Relaxed structures from a DFT study of Zn on Al's site near the interface of amorphous Al2O3 on amorphous InGaZn4O7

They can include metastable forms and reference structures, such as a clean host or a free molecule. Learned potentials proposed many of the starting structures, and made any amorphous part.

A periodic cell (Al103Ga22In22O310Zn89, charge -1), relaxed in HSE06:
546
Lattice="11 11 0 -11 11 0 0 0 25.5228" pbc="T T T"
Zn 3.614 4.399 0.039
O 2.113 11.312 0.001
Al 3.555 12.35 0.027
O -8.772 11.345 0.09
Al -7.345 12.383 0.055
Zn 3.437 15.391 0.115
Zn 0.544 1.302 0.157
O -2.429 7.726 0.179
Zn 0.539 12.394 0.188
O -5.435 14.97 0.152
Al -0.297 4.562 0.332
Zn 5.126 8.621 0.329
O 5.353 14.905 0.265
O -2.312 18.856 0.299
Zn 2.279 6.965 0.354
Zn -0.465 7.878 0.396
Zn -5.865 8.64 0.37
Al -0.331 15.641 0.358
Zn 2.242 18.003 0.387
Zn -0.402 18.989 0.434
Ga -4.308 11.497 0.486
In -3.395 5.798 0.602
O -3.983 9.719 0.573
O 6.824 9.736 0.648
Ga 6.508 11.496 0.571
In -3.383 16.951 0.631
O 3.184 8.848 0.75
O -7.752 8.847 0.792
O 3.008 5.607 1.438
O -4.96 7.201 1.443
O 6.033 7.192 1.424
Zn -2.37 13.329 1.408
Zn 8.571 13.289 1.387
O 2.961 16.65 1.477
O 3.94 12.808 1.688
O -7.002 12.925 1.703
O -0.594 1.57 1.812
O -0.563 12.582 1.842
O -3.254 4.01 2.035
O -0.151 4.495 2.13
O 0.87 7.608 2.082
In -3.245 8.437 2.114
In 7.745 8.516 2.11
O -4.105 12.377 2.089
O 6.809 12.404 2.144
O -3.194 15.017 2.056
O -0.138 15.518 2.139
O 0.881 18.657 2.108
In -5.234 14.238 2.245
In 5.678 14.227 2.289
Zn -6.523 6.536 2.38
Zn 4.478 6.534 2.371
Zn 1.36 5.709 2.555
O -2.272 6.615 2.583
Zn -8.61 8.929 2.628
Zn 2.372 8.902 2.583
Zn 1.34 16.752 2.612
O -2.319 17.659 2.665
Zn -0.293 10.914 2.793
Zn 10.706 10.94 2.804
O -1.467 9.378 2.944
Ga -7.933 11.996 3.025
O -1.469 20.416 2.978
Zn 0.326 2.804 3.132
O -9.315 10.713 3.056
O 1.671 10.678 3.061
Ga 3.046 11.955 3.061
Zn 0.334 13.822 3.167
O 4.892 4.892 3.309
O 4.841 15.896 3.34
Zn -0.532 7.68 3.505
Zn -0.565 18.704 3.513
In -2.062 4.822 3.623
O -7.199 7.924 3.635
O 3.799 7.923 3.614
O -4.042 9.585 3.628
O 6.958 9.604 3.674
In -2.066 15.845 3.654
O 2.176 2.467 3.783
O -6.6 11.041 3.832
Zn -4.687 11.66 3.837
O 2.176 13.456 3.798
O 4.39 11.016 3.869
Zn 6.296 11.653 3.884
O -5.421 13.559 4.343
O 1.954 5.465 4.439
Zn -5.695 8.937 4.44
Zn 5.283 8.953 4.444
O 5.496 13.558 4.39
O 1.944 16.478 4.475
In 3.452 3.876 4.6
Ga -2.359 10.005 4.589
Ga 8.645 10.029 4.619
O -0.796 3.394 4.683
O -0.791 14.415 4.7
In 3.422 14.865 4.668
O 0.913 8.373 4.849
O -0.725 11.16 4.789
O 10.285 11.187 4.806
Zn -5.234 16.727 4.842
Zn -5.258 5.724 4.854
O 0.918 19.396 4.856
O -1.046 6.298 5.055
Zn 2.603 7.316 5.061
Zn -9.956 10.347 5.126
Zn 1.033 10.322 5.145
O -1.041 17.325 5.084
Zn 2.605 18.327 5.086
O -3.431 5.009 5.265
O -3.33 11.421 5.35
O -3.42 16.018 5.3
O 7.672 11.448 5.376
O -4.647 7.369 5.57
O 6.352 7.374 5.573
In 0.387 4.826 5.732
Zn -6.754 11.465 5.72
O -2.081 8.628 5.784
Zn 4.252 11.474 5.751
In 0.375 15.841 5.764
O -2.079 19.655 5.819
Ga -2.871 6.851 5.901
Zn -1.587 12.534 5.937
Zn 9.421 12.571 5.938
Ga -2.869 17.875 5.915
O 4.632 4.639 6.077
O 4.629 15.653 6.111
O -5.917 9.743 6.191
O 5.087 9.743 6.213
O -8.604 11.211 6.219
O 2.393 11.213 6.211
In -4.552 14.223 6.174
In 6.436 14.229 6.194
In -0.254 7.933 6.574
In -0.244 18.952 6.584
O 1.787 3.575 6.683
O 1.802 14.581 6.678
O 3.241 7.722 6.837
Zn -4.375 10.808 6.9
Zn 6.633 10.805 6.923
O 3.241 18.73 6.862
Zn 1.504 1.655 7.035
O -5.639 12.459 7.01
O 5.373 12.46 7.038
Zn 1.508 12.656 7.035
O -2.817 13.451 7.145
Zn -5.685 8.135 7.232
Zn 5.311 8.122 7.226
O 8.188 13.481 7.152
O 0.561 6.156 7.421
O 0.559 17.17 7.443
O 0.741 9.428 7.524
Zn -8.249 9.586 7.466
Zn 2.756 9.579 7.453
O -0.306 1.466 7.618
O -0.306 12.463 7.603
O 0.747 20.421 7.573
O -2.282 6.894 7.73
O -2.287 17.903 7.747
Zn 4.679 5.115 7.965
Zn 4.678 16.125 7.993
Zn 2.321 6.785 8.23
O -4.749 15.045 8.184
O 6.247 15.047 8.206
Zn 2.315 17.8 8.256
O -4.24 9.657 8.445
Ga 1.965 3.831 8.53
O -5.404 6.766 8.544
O 5.592 6.757 8.54
O 6.775 9.67 8.474
Zn -1.301 13.859 8.548
Ga 1.967 14.833 8.533
Zn -1.299 2.862 8.56
Zn 0.035 10.818 8.64
Zn -6.765 12.182 8.572
Zn 4.233 12.177 8.588
Zn 0.032 21.827 8.661
Zn -3.692 5.631 8.835
Zn -4.01 13.369 8.796
Zn 6.992 13.367 8.806
Zn -3.693 16.636 8.824
Zn -0.754 5.72 8.946
O -7.161 10.3 8.933
O 3.832 10.296 8.922
O -8.439 13.12 8.905
O 2.554 13.118 8.897
Zn -0.76 16.732 8.963
O 3.115 5.114 9.115
In -2.681 8.511 9.114
In 8.335 8.519 9.132
O 3.106 16.12 9.129
O -2.216 15.47 9.342
O 0.395 4.007 9.431
O -2.213 4.472 9.356
O 0.388 15.004 9.419
O -1.505 10.118 9.691
O 9.5 10.13 9.727
O 2.39 7.72 9.862
O -5.317 12.409 9.929
O 5.681 12.406 9.939
O 2.384 18.72 9.895
Zn -5.302 10.24 10.088
Zn 5.714 10.251 10.108
O -2.445 13.04 10.075
O 8.558 13.044 10.086
O 1.173 10.958 10.25
O -0.536 7.11 10.27
O -9.819 10.967 10.265
O -0.543 18.122 10.291
O -3.46 7.1 10.411
Zn -5.471 7.279 10.405
Zn 5.532 7.285 10.398
O -3.459 18.109 10.422
In -8.149 9.61 10.7
In 2.854 9.604 10.686
Ga -2.442 11.367 10.814
Ga 8.572 11.383 10.852
In -8.847 12.689 10.983
In 2.144 12.68 10.976
Ga -2.578 3.674 11.116
Ga 1.104 7.252 11.051
Ga -2.581 14.678 11.1
Ga 1.095 18.26 11.084
Zn 3.486 5.103 11.227
O 4.774 8.851 11.248
Zn 3.465 16.097 11.239
O -6.233 8.844 11.254
Zn 0.405 4.396 11.389
Zn -0.218 9.962 11.379
O -3.835 10.396 11.374
O 7.166 10.432 11.412
Ga -5.587 13.467 11.396
Ga 5.401 13.467 11.401
O -4.394 14.893 11.362
O 6.605 14.884 11.37
Zn 0.392 15.39 11.381
Zn -0.21 20.982 11.405
O -7.286 14.179 11.513
O 3.698 14.171 11.494
Zn -2.011 6.948 11.716
Zn -2.015 17.975 11.739
O -7.519 11.311 11.836
O 3.479 11.305 11.82
O -1.413 15.93 11.843
O -1.403 4.926 11.852
O -6.053 6.132 11.944
O 4.957 6.147 11.946
O 1.715 5.763 12.045
O 1.196 8.805 12.022
O 0.721 13.642 12.146
O 1.694 16.752 12.055
O 1.198 19.818 12.052
O 0.748 2.66 12.17
O -1.211 11.413 12.157
O 9.816 11.446 12.184
O -1.603 8.642 12.642
O -1.602 19.675 12.664
Zn -4.533 5.289 12.788
Zn -4.512 16.314 12.779
O -2.539 2.623 12.901
O -2.538 13.627 12.885
Zn -6.269 7.833 12.982
Zn 4.754 7.854 12.986
Zn -3.261 9.575 13.02
Zn 7.736 9.596 13.044
O -5.363 12.627 13.136
O 5.618 12.63 13.144
Ga -0.817 12.958 13.109
Ga -0.798 1.989 13.154
Al -6.874 11.523 13.431
Al 4.112 11.524 13.42
O -3.006 6.232 13.621
O -2.987 17.264 13.627
Zn 0.02 8.565 13.664
Zn 0.019 19.603 13.696
Zn -1.341 5.283 13.8
Zn -1.34 16.275 13.79
O 3.016 7.538 13.86
O 2.994 18.508 13.861
Al 2.013 6.076 14.005
Al 1.976 17.05 14.019
Zn 1.6 2.689 14.13
O -4.663 8.317 14.109
O 6.355 8.333 14.129
Ga -3.877 13.421 14.114
Ga 7.116 13.406 14.123
Zn 1.551 13.675 14.134
Zn 4.308 14.228 14.091
Zn -6.672 14.256 14.056
O 2.753 4.441 14.205
O 0.22 6.664 14.213
O 2.728 15.412 14.208
O 0.196 17.689 14.201
O 4.237 9.984 14.347
O 3.167 12.642 14.282
O -7.786 12.658 14.309
O -4.795 15.075 14.325
O 6.191 15.054 14.342
O 0.226 1.251 14.442
O -0.468 3.727 14.383
O -6.774 9.971 14.352
O 0.167 12.229 14.421
O -0.449 14.735 14.379
O -3.78 10.619 14.615
O 7.214 10.65 14.633
O 1.238 9.605 14.803
Al -8.137 8.882 14.938
Al 2.86 8.915 14.932
O 1.253 20.615 14.866
Al -3.437 7.308 14.981
Al -3.394 18.348 14.997
Al -5.204 9.749 15.262
Al 5.794 9.771 15.286
Al 0.353 10.957 15.528
Al -10.596 11.006 15.58
O -3.215 12.871 15.768
O 7.802 12.886 15.783
O 1.828 6.012 15.949
O -1.968 7.802 15.871
O 1.747 16.948 15.94
O -1.905 18.857 15.877
O 4.37 5.722 15.976
Al 0.197 6.717 16.037
O -1.289 10.39 15.975
O 9.741 10.451 15.976
Al -2.87 11.164 15.988
Al 8.135 11.179 16.005
Al -5.096 15.784 16.042
O 4.334 16.656 15.986
Al 0.132 17.72 16.025
Al -0.215 3.78 16.095
Al 2.981 4.465 16.105
O -6.386 14.266 16.139
Al -0.244 14.785 16.099
Al 2.928 15.426 16.109
Al 5.896 15.758 16.051
O 1.519 3.26 16.217
O -4.212 6.371 16.228
O 1.484 14.222 16.236
O 4.596 14.218 16.154
O -4.11 17.366 16.253
O -0.874 5.418 16.578
O -7.8 8.306 16.556
O 3.183 8.415 16.577
O -5.649 11.162 16.557
O 5.317 11.153 16.585
O -0.943 16.419 16.555
O -4.641 8.887 16.709
O 6.4 8.902 16.709
O -3.584 4.169 16.966
Al -1.278 8.939 17.005
O 0.948 11.453 17.019
O -3.614 15.149 16.951
Al -1.216 20.016 17.008
O 0.338 8.185 17.06
O -10.026 11.504 17.093
Al -6.119 12.801 17.083
Al 4.834 12.774 17.135
O 0.353 19.164 17.096
O -1.117 2.874 17.228
O -1.146 13.849 17.214
Al 3.535 6.504 17.398
Al 3.578 17.443 17.404
Al 1.654 2.007 17.485
Al -2.426 5.373 17.536
Al 1.603 12.934 17.473
Al -3.036 13.548 17.512
Al 7.975 13.56 17.515
Al -2.516 16.415 17.493
O -3.248 10.976 17.727
O 7.731 10.982 17.732
Al -4.553 7.439 17.798
Al 6.407 7.478 17.809
Al 1.926 8.656 17.821
Al 1.973 19.557 17.816
O 3.071 4.752 17.879
O -7.68 12.549 17.893
O 3.054 15.691 17.893
Al -4.904 10.239 17.984
Al 6.061 10.263 18.03
O 3.268 12.533 17.954
O -4.824 13.359 18.2
O 6.16 13.365 18.216
O -5.931 6.504 18.435
O 5.053 6.5 18.401
O -3.187 6.588 18.571
O 2.452 7.217 18.627
O -3.208 17.653 18.581
O 2.495 18.114 18.624
O -1.546 9.368 18.71
O -1.351 20.559 18.716
O -8.505 9.893 18.798
O 1.133 2.948 18.865
O 2.198 10.02 18.859
O 1.059 13.874 18.863
O 5.841 8.805 19.041
O -1.859 15.566 19.036
Al -0.758 3.083 19.079
O -1.811 4.565 19.073
O -5.014 8.804 19.077
O -2.233 12.89 19.06
O 8.793 12.915 19.051
Al -0.835 14.057 19.068
Al -2.063 11.122 19.241
Al -7.614 11.365 19.185
O -5.865 11.151 19.32
Al 8.813 11.168 19.298
Al 3.311 11.332 19.272
Al 2.542 4.196 19.427
O 5.065 11.159 19.362
Al 2.427 15.04 19.365
Al -5.249 14.145 19.708
Al 5.687 14.112 19.726
O 1.203 5.298 20.048
O 1.155 16.181 20.041
O 0.87 19.275 20.031
Al -0.849 19.45 19.995
O -4.555 4.695 20.083
Al -5.799 5.952 20.108
Al 5.23 5.989 20.088
Al -1.063 8.453 20.149
O -7.051 14.128 20.054
O 3.883 14.168 20.094
O -4.522 15.732 20.052
Al -2.775 16.642 20.128
Al -2.808 5.534 20.177
O 0.683 8.381 20.172
O -0.366 11.278 20.197
Al 2.059 6.975 20.337
Al 2.042 17.758 20.295
Al 1.115 10.143 20.403
O 7.569 10.577 20.39
O -1.531 17.933 20.409
Al -9.081 9.613 20.533
O 3.616 5.599 20.628
O -1.77 6.956 20.586
Al -5.893 8.688 20.592
Al 5.016 8.723 20.599
O -3.263 10.836 20.553
O -8.5 11.326 20.723
O 3.581 16.685 20.691
O 2.366 11.458 20.769
O -0.342 3.096 20.87
Al -4.892 11.413 20.876
O -0.48 14.014 20.902
O 3.293 8.361 21.004
O -7.695 8.495 21.005
Al 6.133 11.397 20.993
O 9.812 11.489 20.999
O -5.104 13.13 21.137
O -5.159 7.188 21.222
O 5.852 7.243 21.179
O 5.801 13.118 21.157
Al 0.695 4.386 21.429
Al 0.558 15.317 21.429
O -1.361 20.064 21.546
Al -0.284 12.408 21.644
O -1.494 9.259 21.653
O -5.669 10.025 21.67
O 5.2 10.083 21.704
Al -6.786 13.701 21.834
Al 8.579 10.472 21.937
Al 4.159 13.683 21.862
Al -0.431 1.724 21.96
O -2.631 16.629 22.005
O 2.309 3.706 22.053
O -2.512 5.257 22.063
O 1.869 6.604 22.134
O 2.171 14.763 22.064
O 1.809 17.678 22.123
Al -1.961 18.374 22.131
Al -2.613 10.528 22.221
Al -1.979 6.98 22.333
O -9.793 9.829 22.266
O 0.831 10.168 22.312
Al 3.36 5.348 22.506
Al -8.638 11.346 22.521
O -1.784 12.151 22.516
Al 3.257 16.383 22.534
Al 2.242 11.366 22.557
O 7.145 11.455 22.679
O -7.04 12.169 22.708
Al 3.002 8.035 22.767
Al -8.076 8.133 22.79
O 3.844 12.192 22.782
O -6.225 15.12 22.801
O 4.61 15.13 22.849
O 7.643 8.13 22.887
O 0.995 12.671 22.938
O -0.224 15.829 22.945
O 1.074 1.559 22.966
O -0.019 4.74 23.006
O -4.178 11.4 22.975
O -1.573 2.379 23.123
O 4.254 6.813 23.143
Al -5.06 7.218 23.129
Al 6.016 7.36 23.086
O -3.333 7.743 23.085
O -6.833 6.9 23.155
O -0.539 7.447 23.244
Al -2.006 4.126 23.338
Al -0.459 9.286 23.293
Al -2.057 15.678 23.34
O -0.577 18.525 23.302
Al -0.251 20.335 23.274
Al 4.827 10.504 23.406
Al -5.914 10.624 23.387
O -3.415 14.446 23.4
O -7.688 9.893 23.548
O 3.084 9.887 23.457
Al -3.101 12.721 23.536
O 9.307 10.357 23.593
Al 7.879 12.714 23.647
O 7.25 14.352 23.604
Al 0.859 6.317 23.656
Al 0.8 17.383 23.664
Al 1.683 3.327 23.803
Al 1.583 14.303 23.778
O -2.106 9.93 23.876
O 5.49 8.907 23.994
Al -4.919 15.315 23.988
O 2.362 5.105 24.096
O -5.193 8.886 24.068
Al 5.865 15.243 24.108
O 2.238 16.124 24.089
O 1.945 7.842 24.214
O -4.386 16.977 24.178
O -4.635 5.904 24.323
O 1.934 18.891 24.252
Al -3.301 8.835 24.547
Zn 7.962 9.171 24.519
O -7.908 13.743 24.718
O 2.906 13.75 24.812
O 0.246 9.501 25.014
Al -8.82 9.622 25.043
Al 2.052 9.562 24.998
O 5.003 11.476 24.994
O 0.366 20.617 25.038
O -1.9 4.632 25.099
O -5.918 11.45 25.081
O 0.33 14.211 25.106
O -1.923 15.829 25.121
O 0.524 3.168 25.188
O 7.947 12.329 25.336
O -2.958 12.5 25.256
O 0.363 6.129 25.422
O 0.357 17.186 25.438
